According to DFT (r2SCAN), CoSi2 (cobalt disilicide) (No. 225) (fluorite-type structure, in tension along [210], other stresses relaxed) (remark: past the first instability in r2SCAN) has a minimum eigenvalue of the acoustic tensor at 12.5% tensile strain of 17.6 GPa, a minimum eigenvalue of the acoustic tensor at 20% tensile strain of 12.5 GPa and a minimum eigenvalue of the acoustic tensor at 30% tensile strain of 24.9 GPa.

At the DFT (r2SCAN) level, Mo (molybdenum) (No. 229) (under a constant hydrostatic pressure of 8 GPa, in tension along [100], other stresses relaxed, stress and strain counted from the hydrostatic state) shows a minimum eigenvalue of the acoustic tensor at 12.5% tensile strain of 8.8 GPa.

At the DFT (r2SCAN) level, BN (boron nitride) (No. 216) (in tension along [110], other stresses relaxed) (remark: past the first instability in r2SCAN) shows a minimum eigenvalue of the acoustic tensor at 15% tensile strain of -19.3 GPa and a minimum eigenvalue of the acoustic tensor at 17.5% tensile strain of -365.7 GPa.

According to DFT (r2SCAN), RuAl (ruthenium aluminide) (No. 221) (in tension along [211], other stresses relaxed) (remark: run without spin, though a magnetic state lies lower at the highest stress) has a minimum eigenvalue of the acoustic tensor at 10% tensile strain of 63.9 GPa and a minimum eigenvalue of the acoustic tensor at 12.5% tensile strain of 46.9 GPa.

At the DFT (r2SCAN) level, NiSi (Pnma) (MnP-type structure, axes b < a < c, in compression along [001], other stresses relaxed) shows a smallest eigenvalue ρv² of the acoustic tensor under 8% compressive strain of 4.4 GPa.

According to DFT (r2SCAN), Ir (iridium) (No. 225) (in uniaxial strain normal to (111), lateral lattice held) (remark: past the first instability in r2SCAN) has a minimum eigenvalue of the acoustic tensor at 9% tensile strain of 99.6 GPa and a minimum eigenvalue of the acoustic tensor at 15% tensile strain of 29.6 GPa.

At the DFT (r2SCAN) level, Al (Fm-3m) (under a constant hydrostatic pressure of 4 GPa, in shear on (111) along [11-2], other stresses relaxed, stress and strain counted from the hydrostatic state) shows a minimum eigenvalue of the acoustic tensor at 10.5% shear strain of 17.6 GPa and a minimum eigenvalue of the acoustic tensor at 14% shear strain of 9.8 GPa.

According to DFT (r2SCAN), TiN (titanium mononitride) (No. 225) (in uniaxial strain normal to (110), lateral lattice held) (remark: run without spin, though a magnetic state lies lower at the highest stress; past the first instability in r2SCAN) has a minimum eigenvalue of the acoustic tensor at 9% tensile strain of 104.0 GPa, a minimum eigenvalue of the acoustic tensor at 12% tensile strain of 66.9 GPa and a minimum eigenvalue of the acoustic tensor at 21% tensile strain of -10.5 GPa.